Simulation summary

Mg3In2Ga2 (#2) / r²SCAN / DOS(EF) 0.35 per eV per atom
Mg8IrAg2 (#12) / r²SCAN / DOS(EF) 0.34 per eV per atom